When ZrTaC (R3m) is calculated with SevenNet-0 (machine-learned potential), the lowest q = 0 optical phonon frequency ν<sub>opt</sub> (minus sign if imaginary) is 140.7 cm-1. We ran PET-MAD-S 1.6 (machine-learned potential) on NbP (niobium monophosphide) (I4<sub>1</sub>md) (-3% biaxial strain parallel to (001)) and found that its lowest q = 0 optical phonon frequency ν<sub>opt</sub> (minus sign if imaginary) is 179.7 cm-1. When SnC<sub>7</sub> (P-43m) is calculated with GFN1-xTB (tight binding), the lowest q = 0 optical phonon frequency ν<sub>opt</sub> (minus sign if imaginary) is 294.3 cm-1. When Co<sub>6</sub>SnGeSi (P-6) is calculated with MACE-MPA-0 (machine-learned potential), the lowest q = 0 optical phonon frequency ν<sub>opt</sub> (minus sign if imaginary) is 74.40 cm-1. When RbTlTe<sub>2</sub> (P6<sub>3</sub>/mmc) is calculated with PET-OMat-S (machine-learned potential), the lowest q = 0 optical phonon frequency ν<sub>opt</sub> (minus sign if imaginary) is 15.70 cm-1. When trigonal tellurium (+2.4% uniaxial strain parallel to [1-100]) is calculated with GGA-PBE, the lowest q = 0 optical phonon frequency ν<sub>opt</sub> (minus sign if imaginary) is 79.77 cm-1. When NaInO<sub>2</sub> (sodium indate) (R-3m) is calculated with PET-OMat-S (machine-learned potential), the lowest q = 0 optical phonon frequency ν<sub>opt</sub> (minus sign if imaginary) is -126.9 cm-1. We ran rVV10 on Pb<sub>2</sub>SnI<sub>6</sub> (P-3m1) ((0001) plane strained biaxially by +3%, remaining dimensions unchanged) and found that its lowest q = 0 optical phonon frequency ν<sub>opt</sub> (minus sign if imaginary) is 11.86 cm-1. We ran PET-MAD-S 1.6 (machine-learned potential) on Au2CuInSn4 (Pmn21) and found that its lowest q = 0 optical phonon frequency ν<sub>opt</sub> (minus sign if imaginary) is -29.36 cm-1. When PdCu5Sn6 (P-3m1) is calculated with PET-OMAD-S (machine-learned potential), the lowest q = 0 optical phonon frequency ν<sub>opt</sub> (minus sign if imaginary) is 47.93 cm-1. When Hf<sub>3</sub>Zr<sub>4</sub>Sn (Pmm2) is calculated with MACE-MPA-0 (machine-learned potential), the lowest q = 0 optical phonon frequency ν<sub>opt</sub> (minus sign if imaginary) is 43.87 cm-1. We ran GGA-PBEsol on AlB2-type yttrium diboride and found that its lowest q = 0 optical phonon frequency ν<sub>opt</sub> (minus sign if imaginary) is 357.4 cm-1.